Relaxed structures from a DFT study of interstitial H in amorphous In-Hf oxide (In:Hf = 5:1)

They can include metastable forms and reference structures, such as a clean host or a free molecule. Learned potentials proposed many of the starting structures, and made any amorphous part.

A periodic cell (HHf10In50O95, charge -1), relaxed in HSE06:
156
Lattice="12.5907 0 0 0 12.5907 0 0 0 12.5907" pbc="T T T"
O 7.234 3.793 0.056
In 8.292 7.781 0.082
O 9.735 11.637 0.062
In 2.273 9.716 0.247
O 9.312 5.939 0.261
O 6.296 7.168 0.502
In 6.911 1.552 0.56
In 11.178 10.224 0.618
O 2.103 7.656 0.672
In 10.409 0.858 0.789
O 2.148 2.061 0.873
O 4.933 2.258 0.934
O 6.539 12.179 0.929
Hf 0.979 0.383 1.097
O 1.069 5.192 1.112
In 8.062 10.874 1.179
In 3.033 5.92 1.295
Hf 0.164 7.318 1.287
In 5.759 4.159 1.536
In 4.899 11.114 1.649
O 0.096 11.265 1.75
O 12.018 1.602 1.925
In 12.189 3.867 2.006
O 9.85 3.638 2.067
O 11.525 8.739 2.117
O 3.211 9.981 2.097
O 8.439 7.531 2.286
O 3.681 4.193 2.404
O 6.393 9.732 2.361
O 9.167 0.829 2.477
In 9.459 5.689 2.545
In 3.36 2.036 2.603
O 6.948 2.425 2.588
O 11.531 5.985 2.601
In 6.151 7.549 2.572
O 9.519 10.49 2.551
O 4.436 0.132 2.949
O 4.075 6.926 2.878
O 6.391 5.45 3.049
O 1.185 7.473 3.187
O 1.777 0.555 3.257
Hf 8.778 2.553 3.603
In 9.628 8.668 3.563
In 12.417 10.184 3.577
In 2.985 8.552 3.679
O 0.595 3.248 3.752
In 12.35 1.212 3.997
In 6.027 1.095 4.135
In 9.427 11.987 4.119
In 4.109 5.007 4.203
O 11.521 11.921 4.218
O 7.316 12.057 4.195
O 8.843 4.516 4.285
O 4.378 2.684 4.426
In 3.108 11.773 4.419
O 1.701 10.087 4.485
In 6.614 10.152 4.503
In 12.352 6.913 4.577
O 6.303 7.934 4.64
O 10.27 1.751 4.715
O 4.484 10.1 4.725
O 11.319 8.748 4.789
In 7.216 5.919 5.042
O 9.15 6.886 4.964
O 8.601 9.69 5.091
O 7.544 2.143 5.237
O 11.762 5.032 5.314
O 2.363 4.979 5.353
O 4.715 0.255 5.67
Hf 0.733 3.82 5.693
O 5.268 5.547 5.747
O 3.173 7.915 5.739
O 0.011 1.816 6.048
H 0.028 10.727 5.992
In 9.86 5.087 6.198
O 9.652 11.883 6.276
In 4.078 2.159 6.415
O 0.672 7.436 6.404
In 5.137 8.453 6.378
O 2.424 11.823 6.526
In 9.146 8.252 6.585
In 1.746 9.535 6.579
In 10.572 1.266 6.742
O 6.347 10.53 6.832
O 7.715 4.819 6.908
O 2.143 2.659 6.991
In 2.575 6.337 7.022
In 7.723 2.68 7.249
O 7.233 7.726 7.174
In 11.335 10.696 7.174
O 10.084 3.304 7.402
O 10.511 6.753 7.382
Hf 4.614 11.677 7.414
In 1.294 0.71 7.495
O 0.683 4.997 7.544
O 5.571 2.94 7.622
Hf 8.019 11.582 7.57
In 5.557 5.066 7.706
O 3.662 9.793 7.653
O 8.781 0.904 7.916
O 11.855 0.028 7.953
O 4.705 7.196 8.008
O 9.525 9.846 7.97
O 6.354 0.174 8.058
O 0.253 9.403 8.113
O 3.815 0.931 8.153
Hf 12.395 6.933 8.213
O 3.483 4.881 8.43
In 1.725 3.712 8.831
O 1.785 7.284 8.853
In 6.857 7.594 9.135
O 0.196 2.342 9.254
In 10.893 3.474 9.336
In 3.519 8.498 9.326
Hf 5.334 1.511 9.45
O 7.373 2.529 9.394
O 4.653 11.577 9.57
O 1.429 12.463 9.56
O 6.19 5.679 9.667
O 11.36 8.002 9.73
O 8.206 11.286 9.664
O 11.899 5.287 9.775
O 5.734 9.098 9.968
Hf 12.075 0.337 10.102
O 10.459 1.523 10.054
In 8.519 0.907 10.177
In 0.283 9.413 10.233
In 9.666 9.629 10.154
O 11.393 10.981 10.205
O 5.034 3.352 10.448
O 8.545 7.647 10.357
O 9.323 4.484 10.485
In 4.077 5.357 10.47
O 2.334 9.857 10.54
In 7.138 4.142 10.62
Hf 2.987 11.917 10.66
In 6.326 11.058 10.799
O 3.762 1.151 10.853
O 2.181 4.161 10.853
In 10.352 6.497 10.886
O 6.557 0.592 10.962
O 3.89 7.321 11.011
In 0.391 4.853 11.674
In 5.299 8.51 11.963
O 12.279 0.49 12.107
In 3.544 2.821 12.063
O 9.967 8.9 12.108
O 11.985 6.587 12.185
O 7.262 9.704 12.181
O 4.485 10.427 12.213
O 8.868 1.76 12.257
O 0.272 9.268 12.348
O 11.58 3.597 12.519
O 2.258 11.877 12.545
In 9.475 3.832 12.552
O 4.285 4.898 12.562

A periodic cell (HHf10In50O95, charge -1), relaxed in r2SCAN:
156
Lattice="12.5907 0 0 0 12.5907 0 0 0 12.5907" pbc="T T T"
O 4.27 4.912 0.022
In 8.323 7.817 0.041
O 9.703 11.623 0.004
O 7.223 3.791 0.063
In 2.295 9.686 0.182
O 9.322 5.956 0.274
O 6.351 7.082 0.438
In 11.216 10.229 0.462
In 6.914 1.558 0.584
In 10.428 0.847 0.745
O 2.098 7.643 0.711
O 2.129 2.093 0.89
O 6.503 12.165 0.864
O 4.935 2.285 0.978
Hf 0.98 0.394 1.063
O 1.053 5.193 1.205
Hf 0.161 7.315 1.285
In 8.066 10.913 1.251
In 3.048 5.927 1.403
In 5.806 4.232 1.58
In 4.878 11.083 1.638
O 12.578 11.337 1.747
O 12.004 1.57 1.965
O 9.82 3.674 2.115
In 12.121 3.877 2.088
O 11.519 8.766 2.087
O 3.097 10.072 2.108
O 8.507 7.714 2.21
O 6.409 9.77 2.346
O 9.136 0.837 2.407
O 3.807 4.271 2.531
In 6.239 7.599 2.513
In 3.391 1.998 2.565
O 6.95 2.459 2.619
In 9.31 5.736 2.574
O 9.634 10.595 2.562
O 11.466 6.03 2.66
O 4.192 7.056 2.786
O 4.445 0.091 2.943
O 6.881 5.54 2.87
O 1.766 0.507 3.231
O 1.14 7.554 3.208
In 9.717 8.735 3.544
In 12.5 10.142 3.473
Hf 8.767 2.547 3.612
In 3.005 8.565 3.635
O 0.584 3.209 3.788
In 12.393 1.122 4.016
O 7.324 12.036 4.018
In 6.035 1.06 4.143
In 9.452 12.051 4.093
O 4.361 2.522 4.373
O 8.875 4.447 4.392
In 3.127 11.757 4.404
In 3.993 4.707 4.505
O 1.69 10.102 4.517
In 6.638 10.166 4.525
O 10.268 1.587 4.646
In 12.328 6.888 4.6
O 6.416 7.991 4.582
O 11.693 11.729 4.632
O 4.482 10.04 4.701
O 9.233 6.904 4.88
O 11.385 8.896 4.913
In 7.258 5.956 5.01
O 8.657 9.712 5.07
O 7.57 2.084 5.272
O 2.122 5.113 5.299
O 11.707 4.993 5.377
O 5.284 5.828 5.647
O 4.761 0.223 5.704
Hf 0.661 3.786 5.73
O 3.076 7.903 5.724
O 12.538 1.787 6.041
In 9.8 5.035 6.234
O 9.566 11.92 6.213
H 4.024 4.006 6.338
In 5.114 8.286 6.261
In 4.079 2.134 6.476
O 0.55 7.344 6.474
O 2.438 11.806 6.499
In 9.121 8.249 6.556
In 1.888 9.549 6.569
In 11.291 10.717 6.671
In 10.544 1.262 6.752
O 6.424 10.586 6.779
O 7.626 4.806 6.896
O 2.071 2.582 7.017
In 2.479 6.353 7.075
O 7.186 7.707 7.113
In 7.727 2.654 7.306
O 10.039 3.273 7.439
O 10.393 6.687 7.437
Hf 4.691 11.664 7.438
In 1.241 0.638 7.46
O 0.663 4.916 7.625
In 5.438 5.005 7.605
O 3.786 9.774 7.615
Hf 8.045 11.56 7.608
O 5.626 2.863 7.743
O 0.252 9.877 7.765
O 9.544 9.864 7.882
O 11.809 12.529 7.872
O 8.799 0.873 7.96
O 4.576 7.136 7.959
O 6.383 0.143 8.139
O 3.837 0.887 8.199
Hf 12.285 6.721 8.212
O 3.377 4.911 8.518
In 1.731 3.593 8.883
O 1.593 7.545 8.858
In 6.879 7.538 9.095
O 0.139 2.298 9.267
In 3.577 8.527 9.314
In 10.853 3.419 9.399
Hf 5.363 1.51 9.49
O 7.428 2.504 9.467
O 1.423 12.48 9.524
O 6.137 5.656 9.602
O 11.395 8.016 9.605
O 4.668 11.521 9.612
O 8.226 11.229 9.694
O 11.87 5.247 9.815
O 5.753 9.037 9.96
In 0.374 9.357 9.998
In 9.731 9.603 10.045
Hf 12.059 0.255 10.059
O 10.46 1.45 10.074
In 8.522 0.849 10.238
O 8.573 7.627 10.289
O 11.465 10.908 10.259
O 2.35 9.897 10.447
O 5.039 3.358 10.489
O 9.316 4.496 10.502
In 4.075 5.356 10.508
In 7.134 4.167 10.613
Hf 2.979 11.948 10.621
In 6.342 11.028 10.849
O 3.767 1.161 10.877
O 2.167 4.112 10.905
In 10.368 6.527 10.905
O 6.551 0.574 10.991
O 3.815 7.329 11.013
In 0.395 4.793 11.746
In 5.308 8.436 11.963
O 10.047 8.826 11.999
O 12.283 0.491 12.077
In 3.561 2.837 12.088
O 12.012 6.56 12.184
O 7.272 9.691 12.224
O 4.447 10.328 12.233
O 8.869 1.772 12.263
O 0.309 9.238 12.263
O 2.249 11.882 12.512
O 11.559 3.553 12.575
In 9.449 3.85 12.586

A periodic cell (HHf10In50O95, charge -1), relaxed in HSE06:
156
Lattice="12.5907 0 0 0 12.5907 0 0 0 12.5907" pbc="T T T"
O 11.555 3.596 0.003
O 4.251 4.916 0.024
In 8.346 7.836 0.044
O 7.222 3.791 0.063
O 9.748 11.591 0.058
In 2.296 9.698 0.18
O 9.345 5.971 0.263
O 6.396 7.112 0.429
In 11.277 10.209 0.424
In 6.914 1.55 0.597
O 2.04 7.665 0.734
In 10.423 0.83 0.764
O 2.154 2.077 0.897
O 6.524 12.163 0.913
Hf 0.984 0.387 1.044
O 4.941 2.299 0.974
O 1.07 5.151 1.221
In 8.091 10.911 1.258
In 3.05 5.948 1.4
Hf 0.158 7.219 1.39
In 5.806 4.235 1.575
In 4.902 11.049 1.653
O 12.58 11.349 1.744
O 12.007 1.561 1.961
O 11.602 8.778 2.043
O 9.802 3.671 2.105
In 12.114 3.853 2.09
O 3.08 10.109 2.112
O 8.544 7.701 2.218
O 9.144 0.827 2.427
O 6.444 9.765 2.367
In 3.419 1.964 2.546
In 6.263 7.605 2.51
O 6.942 2.441 2.623
O 3.846 4.315 2.55
In 9.303 5.719 2.563
O 9.617 10.573 2.614
O 11.452 5.999 2.684
O 4.21 7.167 2.656
O 6.895 5.545 2.848
O 4.458 0.071 2.944
O 1.767 0.506 3.226
O 1.189 7.43 3.249
In 12.474 10.17 3.467
Hf 8.757 2.545 3.611
In 3 8.568 3.61
In 9.694 8.724 3.582
O 0.53 3.216 3.81
In 12.395 1.125 4.009
O 7.328 12.031 4.08
In 9.447 12.055 4.105
In 6.034 1.043 4.157
O 4.316 2.478 4.371
O 8.878 4.448 4.384
In 3.122 11.737 4.374
In 3.959 4.62 4.542
O 1.674 10.081 4.49
In 6.637 10.154 4.541
In 12.343 6.885 4.636
O 6.388 7.967 4.594
O 11.692 11.735 4.643
O 10.257 1.586 4.651
O 4.483 10.045 4.684
O 11.393 8.855 4.843
O 9.182 6.892 4.925
In 7.238 5.921 4.99
O 8.639 9.678 5.104
O 7.55 2.103 5.266
O 2.117 5.083 5.346
O 11.702 5.012 5.404
O 5.28 5.749 5.629
O 4.768 0.224 5.716
O 3.069 7.9 5.698
Hf 0.634 3.783 5.759
O 12.535 1.782 6.027
In 9.787 5.055 6.234
O 9.576 11.919 6.215
In 5.094 8.261 6.259
H 3.986 3.956 6.365
In 4.061 2.102 6.498
O 0.548 7.347 6.493
In 1.917 9.554 6.536
O 2.439 11.799 6.461
In 9.074 8.233 6.589
In 10.534 1.29 6.745
In 11.285 10.756 6.701
O 6.444 10.603 6.778
O 7.619 4.802 6.891
O 2.05 2.543 7.058
In 2.472 6.358 7.086
O 7.143 7.726 7.16
In 7.708 2.663 7.297
In 1.231 0.6 7.422
O 10.043 3.295 7.437
O 10.385 6.698 7.443
Hf 4.719 11.655 7.436
In 5.421 4.995 7.609
O 3.817 9.758 7.59
Hf 8.053 11.571 7.606
O 5.615 2.857 7.743
O 0.643 4.908 7.651
O 0.283 9.929 7.714
O 8.785 0.898 7.927
O 4.516 7.098 7.921
O 9.552 9.863 7.873
O 11.804 12.575 7.857
O 6.392 0.137 8.152
O 3.852 0.851 8.209
Hf 12.28 6.729 8.227
O 3.366 4.882 8.529
O 1.606 7.543 8.835
In 1.71 3.587 8.897
In 6.91 7.517 9.134
O 0.092 2.355 9.327
In 3.58 8.509 9.297
In 10.82 3.454 9.404
Hf 5.369 1.499 9.499
O 7.411 2.501 9.466
O 1.405 12.53 9.497
O 6.136 5.647 9.594
O 11.428 8.059 9.593
O 4.694 11.524 9.632
O 8.237 11.237 9.689
O 11.835 5.282 9.842
In 0.391 9.447 9.929
O 5.763 9.008 9.969
In 9.756 9.618 10.029
Hf 12.043 0.313 10.053
O 10.422 1.473 10.062
In 8.506 0.862 10.233
O 11.431 10.966 10.169
O 8.608 7.639 10.287
O 2.395 9.934 10.345
O 5.043 3.36 10.5
O 9.291 4.487 10.518
In 4.06 5.34 10.504
In 7.124 4.157 10.616
Hf 2.966 11.966 10.578
In 6.361 11.008 10.833
O 3.771 1.175 10.867
O 2.15 4.112 10.914
In 10.411 6.582 10.943
O 6.561 0.556 11.006
O 3.825 7.312 10.994
In 0.393 4.812 11.757
In 5.304 8.41 11.957
O 10.067 8.828 11.98
O 12.273 0.508 12.073
In 3.562 2.837 12.087
O 0.363 9.433 12.087
O 12.062 6.601 12.205
O 7.29 9.71 12.227
O 8.869 1.76 12.287
O 4.439 10.263 12.28
O 2.254 11.897 12.468
In 9.445 3.853 12.58

A periodic cell (HHf10In50O95, charge -1), relaxed in r2SCAN:
156
Lattice="12.5907 0 0 0 12.5907 0 0 0 12.5907" pbc="T T T"
In 8.319 7.701 0.172
In 2.375 9.739 0.191
In 6.846 1.637 0.421
O 9.417 5.872 0.465
O 6.298 7.125 0.536
In 10.473 0.847 0.568
O 6.541 12.117 0.635
O 2.148 7.711 0.721
In 11.162 10.12 0.697
O 2.092 2.094 0.846
O 4.92 2.35 0.906
Hf 1.024 0.324 1.06
O 1.105 5.178 1.093
Hf 0.21 7.258 1.242
In 3.065 5.95 1.309
In 5.815 4.295 1.441
In 4.986 11.039 1.669
In 8.174 11.377 1.68
O 0.095 11.214 1.783
O 12.016 1.464 1.912
In 12.263 3.753 1.993
O 9.948 3.485 2.051
O 11.462 8.561 2.077
O 9.153 0.689 2.182
O 3.128 10.174 2.181
O 8.41 7.468 2.349
O 3.719 4.213 2.371
O 6.542 9.779 2.366
In 3.379 2.052 2.537
O 7.025 2.401 2.479
In 9.511 5.582 2.627
O 11.612 5.87 2.617
In 6.188 7.567 2.6
O 9.796 10.498 2.629
O 4.135 6.981 2.83
O 4.53 0.133 2.907
O 1.797 0.483 3.105
O 6.353 5.418 3.189
O 1.178 7.516 3.156
Hf 8.843 2.386 3.476
In 12.482 9.996 3.514
In 2.993 8.556 3.587
In 9.671 8.572 3.556
O 0.654 3.089 3.727
O 7.491 12.006 3.82
In 12.373 1.021 3.963
In 6.105 1.095 4.069
In 4.306 4.887 4.191
In 3.073 11.665 4.182
O 9.027 4.311 4.263
O 4.4 2.609 4.379
In 12.387 6.777 4.519
O 1.7 10.037 4.546
In 9.591 11.702 4.46
O 10.185 1.272 4.616
In 6.658 10.219 4.555
O 11.768 11.663 4.603
O 6.276 8.044 4.659
O 4.537 10.15 4.683
O 11.397 8.629 4.756
O 9.206 6.849 4.99
O 8.679 9.706 5.038
O 7.635 2.095 5.14
O 2.413 4.866 5.209
O 11.823 4.93 5.34
In 7.183 6.197 5.29
Hf 0.79 3.719 5.649
O 3.171 7.897 5.584
O 5.263 0.278 5.793
O 5.147 5.694 5.857
H 0.107 11.1 5.93
O 12.494 1.752 5.977
In 9.842 4.992 6.122
O 2.757 12.515 6.096
In 3.931 1.904 6.307
O 0.698 7.308 6.387
In 5.055 8.56 6.372
In 1.745 9.204 6.58
O 9.447 11.704 6.604
In 10.419 1.235 6.744
In 9.406 8.368 6.694
In 2.732 6.221 6.822
O 0.475 10.873 6.833
O 7.658 4.765 6.851
O 6.334 10.501 6.883
O 2.066 2.572 6.986
O 7.36 7.61 7.069
In 7.576 2.658 7.153
In 1.125 0.503 7.278
O 10.138 3.279 7.355
O 10.52 6.544 7.421
Hf 4.645 11.796 7.401
O 5.433 2.875 7.503
O 0.848 4.96 7.534
O 3.514 10.037 7.53
In 5.55 4.979 7.742
In 11.053 10.512 7.696
O 8.636 1.012 7.931
O 4.314 7.353 7.907
Hf 7.847 11.533 7.894
O 11.631 0.088 7.982
Hf 12.36 6.685 8.166
O 6.284 0.171 8.306
O 3.789 0.884 8.265
O 3.456 4.921 8.394
O 1.352 8.196 8.663
O 8.554 9.633 8.704
In 1.822 3.588 8.831
In 7.202 7.885 9.089
O 7.292 2.924 9.35
In 10.955 3.482 9.279
In 3.538 8.77 9.303
O 1.339 12.448 9.337
O 0.214 2.341 9.363
Hf 5.245 1.758 9.469
O 6.082 5.918 9.518
O 11.442 7.9 9.572
O 12.047 5.243 9.725
O 4.587 11.447 9.723
O 5.691 9.082 9.822
Hf 12.05 0.411 10.006
O 11.386 10.874 9.978
O 8.137 11.77 9.987
In 8.396 1.29 10.125
O 10.442 1.582 10.088
In 0.264 9.233 10.309
O 4.881 3.528 10.361
In 4.067 5.5 10.423
O 9.538 4.502 10.516
In 7.391 4.692 10.54
Hf 2.891 12.063 10.505
O 8.279 6.926 10.649
O 2.261 9.99 10.572
In 9.303 10.178 10.74
O 3.622 1.293 10.811
O 2.198 4.227 10.829
In 10.392 6.612 10.883
O 6.384 0.938 10.993
O 3.719 7.444 10.96
In 6.233 11.29 11.091
In 0.388 4.758 11.656
In 5.432 8.389 11.781
O 7.425 9.622 11.884
O 12.279 0.352 12.041
O 10.051 8.682 12.009
In 3.509 2.948 12.055
O 12.055 6.552 12.116
O 8.847 1.798 12.208
O 0.288 9.223 12.413
O 4.559 10.203 12.356
O 11.638 3.459 12.524
O 7.25 3.928 12.511
O 4.322 5.014 12.533
O 2.333 11.918 12.473
In 9.52 3.828 12.568
O 9.721 11.471 12.576

A periodic cell (HHf10In50O95, charge -1), relaxed in HSE06:
156
Lattice="12.5907 0 0 0 12.5907 0 0 0 12.5907" pbc="T T T"
O 9.733 11.468 0.01
In 8.292 7.696 0.174
In 2.37 9.731 0.178
In 6.842 1.65 0.439
O 9.363 5.872 0.498
O 6.28 7.181 0.532
In 10.476 0.861 0.567
In 11.176 10.116 0.681
O 6.56 12.115 0.67
O 2.131 2.057 0.836
O 2.122 7.72 0.756
O 4.933 2.407 0.892
Hf 1.019 0.324 1.054
O 1.072 5.169 1.09
Hf 0.181 7.235 1.244
In 5.776 4.373 1.331
In 3.016 5.938 1.362
In 5.006 11.004 1.693
In 8.199 11.416 1.728
O 0.081 11.218 1.772
O 12.021 1.464 1.908
O 9.915 3.483 2.048
In 12.208 3.776 2.011
O 11.497 8.589 2.083
O 9.208 0.673 2.203
O 3.13 10.168 2.19
O 3.687 4.211 2.39
O 8.39 7.48 2.354
O 6.541 9.768 2.418
In 3.408 2.045 2.516
O 7.04 2.305 2.49
O 11.549 5.876 2.611
In 6.186 7.55 2.631
In 9.452 5.573 2.661
O 9.804 10.497 2.652
O 4.139 7.021 2.798
O 4.53 0.11 2.904
O 1.794 0.48 3.094
O 6.324 5.39 3.079
O 1.17 7.367 3.145
Hf 8.84 2.363 3.488
In 2.892 8.511 3.507
In 9.658 8.573 3.541
In 12.429 10.038 3.51
O 0.618 3.097 3.717
O 7.514 11.995 3.848
In 12.368 1.034 3.954
In 6.105 1.067 4.073
In 4.401 4.804 4.187
In 3.047 11.646 4.157
O 9.065 4.265 4.278
O 4.403 2.569 4.373
In 12.351 6.759 4.517
O 1.665 10.015 4.504
In 9.599 11.693 4.502
O 10.181 1.259 4.648
In 6.697 10.21 4.589
O 11.763 11.681 4.608
O 6.26 8.051 4.723
O 11.387 8.614 4.737
O 4.57 10.224 4.74
O 9.233 6.815 4.943
O 8.711 9.697 5.044
O 7.617 2.086 5.142
O 2.488 4.8 5.224
O 11.85 4.911 5.322
In 7.229 6.316 5.479
O 3.096 7.906 5.509
Hf 0.815 3.704 5.641
O 5.285 0.308 5.826
O 5.22 5.645 5.842
H 0.077 11.114 5.925
O 12.531 1.738 5.96
In 9.866 4.953 6.111
O 2.759 12.521 6.066
In 3.917 1.885 6.306
In 4.896 8.669 6.285
O 0.699 7.291 6.373
In 1.694 9.197 6.558
O 9.455 11.707 6.643
In 9.591 8.368 6.668
In 10.427 1.252 6.76
In 2.736 6.216 6.763
O 0.456 10.875 6.815
O 7.683 4.737 6.884
O 6.359 10.515 6.91
O 2.074 2.556 7.018
In 7.528 2.64 7.141
O 7.651 7.594 7.139
In 1.141 0.492 7.269
O 10.225 3.283 7.36
O 10.591 6.505 7.375
Hf 4.673 11.795 7.395
O 5.403 2.864 7.508
O 0.865 4.952 7.504
O 3.486 10.046 7.508
In 11.048 10.539 7.734
In 5.514 4.949 7.753
O 4.306 7.381 7.797
O 8.633 1.047 7.927
Hf 7.859 11.55 7.936
O 11.645 0.108 7.981
Hf 12.391 6.664 8.169
O 6.287 0.185 8.328
O 3.789 0.843 8.277
O 3.435 4.971 8.393
O 1.346 8.22 8.63
In 1.812 3.615 8.831
O 8.556 9.711 8.79
In 7.249 7.936 9.082
In 10.97 3.492 9.287
In 3.537 8.736 9.261
O 1.343 12.447 9.328
O 0.224 2.353 9.391
O 7.271 2.938 9.357
Hf 5.233 1.742 9.482
O 6.074 5.904 9.496
O 11.467 7.874 9.579
O 12.095 5.222 9.716
O 5.664 9.009 9.777
O 4.627 11.43 9.756
Hf 12.065 0.447 10.001
O 11.397 10.876 9.96
O 8.142 11.838 10.031
In 8.393 1.336 10.136
O 10.436 1.6 10.081
O 4.801 3.513 10.334
In 0.27 9.247 10.282
In 4.058 5.495 10.428
O 9.566 4.528 10.522
In 7.435 4.73 10.496
O 2.278 9.965 10.548
Hf 2.899 12.034 10.488
O 8.28 6.93 10.642
O 3.635 1.251 10.835
O 2.174 4.217 10.831
In 9.278 10.22 10.78
In 10.386 6.644 10.889
O 3.707 7.438 10.928
O 6.38 0.968 11.026
In 6.247 11.343 11.136
In 0.371 4.744 11.664
In 5.413 8.405 11.749
O 7.39 9.64 11.841
O 12.264 0.375 12.036
In 3.492 2.932 12.034
O 10.013 8.692 12.024
O 12.021 6.526 12.125
O 8.847 1.817 12.227
O 0.282 9.227 12.374
O 4.551 10.196 12.384
O 2.288 11.887 12.441
O 11.615 3.474 12.544
O 7.235 3.952 12.455
O 4.25 5.033 12.533
In 9.503 3.85 12.577

A periodic cell (Hf10In50O95), relaxed in r2SCAN:
155
Lattice="12.5907 0 0 0 12.5907 0 0 0 12.5907" pbc="T T T"
O 7.211 3.806 0.012
In 8.349 7.829 0.081
In 2.339 9.802 0.235
O 9.381 5.958 0.256
O 6.373 7.13 0.44
In 6.835 1.55 0.46
In 10.426 0.866 0.623
O 2.202 7.741 0.747
In 11.233 10.19 0.73
O 6.46 12.088 0.675
O 2.105 2.097 0.851
O 4.895 2.281 0.921
Hf 1.012 0.363 1.022
O 1.074 5.159 1.057
Hf 0.248 7.275 1.231
In 8.15 11.111 1.345
In 3.021 5.91 1.362
In 5.782 4.213 1.502
In 4.969 11.004 1.707
O 0.139 11.276 1.796
O 12.012 1.56 1.863
O 9.811 3.567 2.004
In 12.181 3.831 1.989
O 8.5 7.591 2.235
O 11.672 8.656 2.165
O 3.1 10.161 2.239
O 9.127 0.635 2.264
O 6.519 9.72 2.332
O 3.747 4.181 2.413
O 6.942 2.356 2.518
In 9.342 5.629 2.509
In 6.248 7.552 2.528
O 9.746 10.465 2.498
In 3.375 1.977 2.554
O 11.487 5.92 2.569
O 4.208 6.917 2.822
O 4.499 0.081 2.942
O 6.774 5.466 2.874
O 1.79 0.493 3.103
O 1.287 7.213 3.145
Hf 8.781 2.457 3.465
In 9.715 8.609 3.535
In 2.988 8.45 3.608
In 12.451 10.121 3.618
O 0.603 3.189 3.745
In 12.38 1.107 3.902
O 7.413 11.96 3.863
In 6.087 1.027 4.089
In 3.056 11.58 4.165
In 9.53 11.889 4.179
O 8.898 4.378 4.282
In 4 4.774 4.312
O 4.277 2.558 4.435
O 10.213 1.502 4.542
In 12.325 6.784 4.471
In 6.673 10.133 4.515
O 11.652 11.809 4.454
O 6.382 7.905 4.606
O 1.684 9.943 4.571
O 4.54 10.003 4.664
O 11.361 8.674 4.817
O 9.155 6.834 4.934
In 7.209 5.872 4.994
O 8.687 9.695 5.013
O 7.597 2.086 5.142
O 2.295 4.865 5.427
O 11.761 4.948 5.373
O 3.141 7.758 5.642
Hf 0.68 3.684 5.72
O 5.239 5.55 5.676
O 5.205 0.231 5.791
O 12.511 1.703 5.943
In 9.806 5.03 6.144
O 2.737 12.344 6.104
In 5.106 8.355 6.27
In 3.879 1.823 6.366
O 0.54 7.319 6.35
O 9.622 11.812 6.364
In 10.439 1.296 6.636
In 9.13 8.265 6.561
In 1.725 9.161 6.581
O 6.442 10.501 6.818
O 7.621 4.761 6.863
O 2.001 2.459 7.044
In 7.545 2.63 7.148
In 2.573 6.263 7.056
O 7.198 7.659 7.122
In 1.071 0.259 7.196
O 10.1 3.303 7.342
O 10.411 6.679 7.402
O 0.497 10.608 7.355
Hf 4.721 11.669 7.38
O 5.392 2.864 7.533
O 3.647 9.867 7.488
O 0.724 4.89 7.63
In 5.513 5.032 7.667
In 11.097 10.797 7.672
Hf 7.976 11.565 7.667
O 8.678 0.952 7.839
O 4.566 7.184 7.927
O 11.655 0.242 7.99
Hf 12.29 6.68 8.122
O 9.287 9.799 8.091
O 6.339 0.116 8.251
O 3.813 0.743 8.264
O 3.443 4.835 8.417
O 1.678 7.744 8.516
In 1.778 3.487 8.842
In 6.999 7.639 9.119
In 3.578 8.662 9.24
O 7.285 2.63 9.305
In 10.753 3.529 9.318
O 1.331 0.012 9.366
Hf 5.287 1.6 9.43
O 11.602 8.048 9.468
O 0.082 2.511 9.587
O 6.138 5.77 9.617
O 4.614 11.374 9.685
O 11.787 5.33 9.751
O 8.137 11.446 9.773
O 11.375 10.953 9.944
Hf 12.056 0.552 10.05
O 5.759 9.015 10.037
In 8.395 1.013 10.122
O 10.346 1.578 10.062
In 0.29 9.392 10.28
O 5.01 3.433 10.441
In 4.029 5.377 10.426
O 8.602 7.711 10.414
O 2.279 9.966 10.432
Hf 2.901 12.056 10.427
O 9.243 4.539 10.453
In 7.104 4.237 10.581
In 9.43 10.034 10.655
O 3.679 1.257 10.791
O 2.189 4.159 10.828
In 10.436 6.704 10.876
O 3.624 7.329 10.876
O 6.438 0.735 10.971
In 6.229 11.105 11.049
In 0.351 4.747 11.602
In 5.16 8.229 11.896
O 12.263 0.422 12.052
In 3.514 2.886 12.066
O 12.149 6.611 12.067
O 10.221 8.741 12.105
O 7.628 9.844 12.124
O 8.812 1.754 12.202
O 0.34 9.297 12.378
O 4.511 10.128 12.393
O 2.304 11.928 12.392
O 11.544 3.541 12.503
In 9.441 3.858 12.49
O 9.811 11.535 12.492
O 4.293 4.985 12.559
